Calculated properties

MACE-MPA-0 (machine-learned potential) run on NbMoW5 in Cm, No. 8, biaxially strained by -1.5% in the (001) plane finished: strain energy Es = 11.42 meV per atom, ⟨σ∥⟩ (tension positive) = -7.607 GPa
PET-OMat-S (machine-learned potential) run on La2Y3PdPt in P-1, No. 2, biaxially strained by -0.75% in the (001) plane finished: strain energy Es = 0.817 meV per atom, ⟨σ∥⟩ (tension positive) = -0.624 GPa
DFT-r2SCAN run on GaAl6Sb4As3 in R3m, No. 160, biaxially strained by +3% in the (0001) plane finished: strain energy Es = 19.29 meV per atom, ⟨σ∥⟩ (tension positive) = 3.720 GPa
DFT-PBEsol run on ordered PbSe0.5S0.5 in P4/mmm, No. 123, biaxially strained by +0.75% in the (001) plane finished: strain energy Es = 1.340 meV per atom, ⟨σ∥⟩ (tension positive) = 1.086 GPa
PET-OMAD-S (machine-learned potential) run on TaMoRu2Ni2Si6 in Cm, No. 8, +3% axial strain along [001] at fixed cross-section finished: strain energy Es = 8.901 meV per atom, uniaxial normal stress (compression negative) = 6.378 GPa
PET-OMAD-S (machine-learned potential) run on Cr2Ir in Fd-3m, -0.5% biaxial strain in the (001) plane finished: strain energy Es = 0.833 meV per atom, ⟨σ∥⟩ (tension positive) = -2.181 GPa
DFT-HSE06 run on Sc2Pd2Pb in P4/mbm, -1.5% biaxial strain in the (110) plane finished: strain energy Es = 4.211 meV per atom, ⟨σ∥⟩ (tension positive) = -2.464 GPa
PET-OMat-S (machine-learned potential) run on AgBC4N4 in P-43m, No. 215, biaxially strained by -0.8% in the (001) plane finished: strain energy Es = 0.151 meV per atom, ⟨σ∥⟩ (tension positive) = -0.138 GPa
DFT-r2SCAN run on Ba2AuN in Cmcm, +2% biaxial strain in the (001) plane finished: strain energy Es = 4.262 meV per atom, ⟨σ∥⟩ (tension positive) = 1.327 GPa
SevenNet-0 (machine-learned potential) run on UFeGa5 in P4/mmm, +3% uniaxial strain along [110] finished: strain energy Es = 3.690 meV per atom, uniaxial normal stress (compression negative) = 2.285 GPa
SevenNet-0 (machine-learned potential) run on TaNb2Mo2W6 in Cm, No. 8, biaxially strained by -2% in the (100) plane finished: strain energy Es = 8.999 meV per atom, ⟨σ∥⟩ (tension positive) = -4.217 GPa
HISS run on Ru4CoAu4 in I4/mmm, No. 139, biaxially strained by -1.2% in the (100) plane (remark: doubtful) finished: strain energy Es = 2.915 meV per atom, ⟨σ∥⟩ (tension positive) = -2.611 GPa